DFT results

DFT-r2SCAN gives a neutral Al vacancy defect in Cu4Al3 (space group R-3, #148) (28-atom cell, Cu-rich) a formation energy of 0.25 eV.